DFT results

La₃AlS (Pm3̄m), on the lattice of La3ScS by M06-SX → theoretical band gap 0.00 eV
ordered Mg₀.₅Cd₀.₅S₀.₅Te₀.₅ (P3m1), +0.5% uniaxial strain along [0001] by PBEsol+D3(BJ) → theoretical band gap 0.65 eV
Pb₃SnO₆ (R3̄) by TPSS → theoretical band gap 0.98 eV
S (P3₂21), +3.6% shear strain between [1-100] and [11-20] by PBEsol0 → theoretical band gap 4.00 eV; vs expt.: unstrained S (native sulfur, Fddd): band gap = 2.6 eV (approximate)
HfV₄W (F4̄3m) by PBEsol+SOC → theoretical band gap 0.00 eV
La2YGa (P4/mmm) by HSE12+SOC → theoretical band gap 0.00 eV
Nb₄InC₂S (P6̄m2) by DFT-HSE06 → theoretical band gap 0.00 eV
Cs₂MoF₅ (P4/mmm) by r2SCAN+SOC (remark: not the ground state) → theoretical band gap 1.82 eV
Pd₃Pt₅ (Amm2) by r2SCAN-L → theoretical band gap 0.00 eV
ZrHfGeS₆ (P3m1), on the lattice of ZrTiGeS6 by evGW0@r2SCAN → theoretical band gap 1.26 eV
Lu2TiNbGe2 (P-4m2) by HISS → theoretical band gap 0.00 eV
InGa₂P₂As (I4̄m2), at 1.5 GPa by DFT-HSE06 → theoretical band gap 1.76 eV